Calculated properties

We ran PET-MAD, harmonic, on a structure that the potential relaxed and DFT didn't on AlB₈ in P-1 and found that its lowest Γ-point optical phonon frequency from a machine-learned potential (negative if imaginary) is 66 cm-1, its MLIP highest zone-center phonon frequency without the non-analytical correction is 951 cm-1, its minimum phonon frequency over cell-doubling q-points with a machine-learned interatomic potential (negative values denote imaginary frequencies) is 59 cm-1, its largest imaginary phonon frequency from a machine-learning potential (given as negative, 0 if none) is 0 cm-1, its highest phonon wavenumber calculated with a machine-learning force field is 954 cm-1 and its average vibrational frequency calculated with a machine-learned force field is 581 cm-1. We ran r2SCAN+U on Mn₅SiO₁₂ (010) in Cmmm and found that its surface formation energy is 1.2 J/m². We ran DFT (r2SCAN) on TiMnCo₄Ge₂ in I4₁/amd and found that its volume is 12 A^3/atom. When Al₂MoO₆ in P-31m is calculated with AFQMC on cohesion (against r2SCAN), the ΔE_coh (AFQMC − DFT) is -0.06 eV/atom.